DFT results

At the DFT-r2SCAN level, LiBC (lithium borocarbide) [P6<sub>3</sub>/mmc] shows a density of 2.17 g/cm³, an energy above competing phases of -87 meV/atom and a cohesive energy of 5.58 eV/atom.
According to r2SCAN+rVV10, InZnAgTe<sub>3</sub> [Cc] has a density of 5.88 g/cm³, an energy above competing phases of 13 meV/atom and a cohesive energy of 2.88 eV/atom.
According to DFT-r2SCAN, Lu<sub>4</sub>LiGe<sub>4</sub> [Pnma] has a density of 8.85 g/cm³, an energy above competing phases of -22 meV/atom, a cohesive energy of 4.68 eV/atom and a states at Fermi level of 0.34 per eV per atom.
At the DFT-r2SCAN level, ScPt6Sn [P4/mmm] shows a density of 17.28 g/cm³, an energy above competing phases of -3 meV/atom, a cohesive energy of 5.94 eV/atom and a states at Fermi level of 0.52 per eV per atom.
According to DFT-r2SCAN, Cu<sub>2</sub>Pd<sub>3</sub>La<sub>2</sub> [Cmcm] has a density of 8.48 g/cm³, an energy above competing phases of 58 meV/atom, a cohesive energy of 4.57 eV/atom and a states at Fermi level of 0.41 per eV per atom.
According to DFT-r2SCAN, BeAl2S4 [I-42m] has a density of 2.36 g/cm³, an energy above competing phases of -12 meV/atom and a cohesive energy of 4.51 eV/atom.
At the r2SCAN+rVV10 level, AlSb (aluminum antimonide) [P6<sub>3</sub>/mmc] shows a density of 5.34 g/cm³, an energy above competing phases of 248 meV/atom, a cohesive energy of 3.26 eV/atom and a states at Fermi level of 0.32 per eV per atom. In the lab, AlSb (F-43m) shows a density of 4.26 g/cm³ (300 K). In the lab, AlSb (ZnS type, F-43m) shows a cohesive energy of 160 kcal/mol (atomization enthalpy at 298 K, thermochemical cycle).
At the r2SCAN+rVV10 level, CoLa<sub>4</sub> [I4<sub>1</sub>/amd] shows a density of 6.34 g/cm³, an energy above competing phases of -11 meV/atom, a cohesive energy of 4.40 eV/atom and a states at Fermi level of 1.17 per eV per atom.
According to DFT-r2SCAN, SnMg<sub>5</sub>Y<sub>6</sub> [Cmmm] has a density of 3.94 g/cm³, an energy above competing phases of 25 meV/atom, a cohesive energy of 3.30 eV/atom and a states at Fermi level of 0.88 per eV per atom.
According to DFT-r2SCAN, Ga<sub>3</sub>Ru<sub>4</sub>Ta [I4/mmm] has a density of 11.79 g/cm³, an energy above competing phases of -9 meV/atom, a cohesive energy of 5.70 eV/atom and a states at Fermi level of 0.46 per eV per atom.
At the DFT-r2SCAN level, Al<sub>2</sub>PrSi<sub>2</sub> [P-3m1] shows a density of 3.92 g/cm³, an energy above competing phases of 6 meV/atom and a states at Fermi level of 0.34 per eV per atom.
According to DFT-r2SCAN, In<sub>3</sub>Rh<sub>4</sub>Tb<sub>2</sub> [Cmce] has a density of 10.15 g/cm³, an energy above competing phases of 51 meV/atom and a states at Fermi level of 0.44 per eV per atom.
At the DFT-r2SCAN level, CuLaBaTe<sub>3</sub> [Pnma] shows a density of 5.88 g/cm³, an energy above competing phases of -17 meV/atom and a cohesive energy of 4.32 eV/atom.
At the DFT-r2SCAN level, Er<sub>2</sub>Si<sub>4</sub>CN<sub>6</sub> [P2<sub>1</sub>/c] shows a density of 6.03 g/cm³ and an energy above competing phases of -38 meV/atom.
According to rev-vdW-DF2, Al<sub>2</sub>Mg<sub>2</sub>Se<sub>3</sub>S<sub>2</sub> [P-3m1] has a density of 3.36 g/cm³ and an energy above competing phases of 4 meV/atom.
At the r2SCAN+rVV10 level, In<sub>3</sub>AgMg<sub>6</sub> [P2<sub>1</sub>/m] shows a density of 4.64 g/cm³, an energy above competing phases of 37 meV/atom, a cohesive energy of 2.31 eV/atom and a states at Fermi level of 0.36 per eV per atom.
According to DFT-r2SCAN, Cu<sub>2</sub>BaO<sub>2</sub> [I4<sub>1</sub>/amd] has a density of 5.98 g/cm³, an energy above competing phases of -4 meV/atom and a cohesive energy of 4.60 eV/atom.
At the r2SCAN+rVV10 level, ZnSiSb<sub>2</sub> [I-42d] shows a density of 5.16 g/cm³, an energy above competing phases of 40 meV/atom and a cohesive energy of 3.02 eV/atom.
According to r2SCAN+rVV10, ThNF (thorium nitride fluoride) [R-3m] has a density of 9.43 g/cm³, an energy above competing phases of -117 meV/atom and a cohesive energy of 7.19 eV/atom.
According to r2SCAN+rVV10, Hg<sub>2</sub>AgBS<sub>4</sub> [Pmn2<sub>1</sub>] has a density of 6.57 g/cm³, an energy above competing phases of 22 meV/atom and a cohesive energy of 3.19 eV/atom.
At the r2SCAN+rVV10 level, SnK<sub>2</sub>P<sub>2</sub>S<sub>6</sub> [P-3] shows a density of 2.81 g/cm³, an energy above competing phases of 36 meV/atom and a cohesive energy of 3.56 eV/atom.
According to DFT-r2SCAN, GaTi<sub>3</sub>N [Cmcm] has a density of 5.58 g/cm³, an energy above competing phases of -64 meV/atom, a cohesive energy of 5.51 eV/atom and a states at Fermi level of 0.56 per eV per atom.
At the DFT-r2SCAN level, Cu<sub>2</sub>CaO<sub>2</sub> [I4<sub>1</sub>/amd] shows a density of 5.07 g/cm³, an energy above competing phases of 71 meV/atom and a cohesive energy of 4.65 eV/atom.
At the revTPSS level, L12 Rh<sub>3</sub>Ta shows a density of 14.27 g/cm³ and a states at Fermi level of 0.47 per eV per atom.
At the DFT-r2SCAN level, AlHf<sub>2</sub>Si [Amm2] shows a density of 9.52 g/cm³, an energy above competing phases of 51 meV/atom, a cohesive energy of 5.91 eV/atom and a states at Fermi level of 0.47 per eV per atom.
According to DFT-r2SCAN, Ti2VC3 [P-3m1] has a density of 5.22 g/cm³, an energy above competing phases of 15 meV/atom, a cohesive energy of 6.99 eV/atom and a states at Fermi level of 0.35 per eV per atom.
According to DFT-r2SCAN, ZrCuNaS<sub>3</sub> [Cmcm] has a density of 3.87 g/cm³, an energy above competing phases of -17 meV/atom and a cohesive energy of 4.67 eV/atom.
According to DFT-r2SCAN, Au<sub>6</sub>Ca<sub>2</sub>Si<sub>3</sub> [P-62m] has a density of 10.32 g/cm³, an energy above competing phases of -9 meV/atom, a cohesive energy of 4.02 eV/atom and a states at Fermi level of 0.44 per eV per atom.
At the DFT-r2SCAN level, SnZrGe [Cmcm] shows a density of 7.46 g/cm³, an energy above competing phases of 155 meV/atom, a cohesive energy of 4.70 eV/atom and a states at Fermi level of 0.30 per eV per atom.
At the DFT-r2SCAN level, Ca2Al3Ge [R-3m] shows a density of 3.14 g/cm³, an energy above competing phases of 54 meV/atom, a cohesive energy of 3.55 eV/atom and a states at Fermi level of 0.38 per eV per atom.
According to r2SCAN+rVV10, PrY3S6 [P21/m] has a density of 4.21 g/cm³ and an energy above competing phases of -10 meV/atom.
At the rev-vdW-DF2 level, AuCsSe [Cmcm] shows a density of 6.33 g/cm³ and an energy above competing phases of -31 meV/atom.